DFT results

1. HfP$_{2}$ (111) (No. 62): DFT (r2SCAN) surface energy per unit area 1.3 J/m^2
2. Pt$_{5}$Ga (0001) (No. 193): DFT (r2SCAN) surface energy per unit area 1.5 J/m^2
3. LiCuSb (111) (No. 216), alt. termination: DFT (r2SCAN) surface energy per unit area 0.8 J/m^2
4. Ca$_{6}$GaAsO$_{2}$ (110) (No. 225), alt. termination: DFT (r2SCAN) surface energy per unit area 1.2 J/m^2
5. Hf2S (P-3m1), (01-11) surface: DFT (r2SCAN) surface energy per unit area 1.4 J/m^2
6. La$_{3}$ThN$_{4}$ (310) (No. 221): DFT (PBE) surface energy per unit area 0.8 J/m^2
7. LiPbF$_{3}$ (110) (No. 221): DFT (r2SCAN) surface energy per unit area 0.4 J/m^2
8. SrPtSi (P213), (100) surface: DFT (r2SCAN) surface energy per unit area 1.3 J/m^2
9. Cs$_{7}$Li$_{2}$Si$_{2}$O$_{8}$ (100) (No. 2): DFT (PBE) surface energy per unit area 0.0 J/m^2
10. Zr$_{2}$Ir$_{9}$Pt$_{4}$Al$_{5}$ (115) (No. 123): DFT (r2SCAN) surface energy per unit area 2.1 J/m^2
11. Li$_{2}$BaPt$_{2}$ (112) (No. 139): DFT (r2SCAN) surface energy per unit area 0.7 J/m^2
12. BaPt2As2 (P4/nmm), (113) surface: DFT (r2SCAN) surface energy per unit area 0.6 J/m^2
13. CaPdH (110) (No. 123): DFT (r2SCAN) surface energy per unit area 0.7 J/m^2
14. SrAuBi (P63mc), (0001) surface: r2SCAN+rVV10 surface energy per unit area 0.8 J/m^2
15. ThPSe (001) (No. 129): r2SCAN+rVV10 surface energy per unit area 0.5 J/m^2
16. MgAu8 (P-31m), (0001) surface, another cut: DFT (r2SCAN) surface energy per unit area 0.9 J/m^2